Calculated properties

| Formula | Space group | Functional | Average on-site force constant of Ag [N/m] | Average on-site force constant of Mg [N/m] | Average on-site force constant of C [N/m] | Average on-site force constant of O [N/m] |
|---|---|---|---|---|---|---|
| AgMg3(CO3)4 | C2 | DFT-r2SCAN | 105 | 155 | 890 | 407 |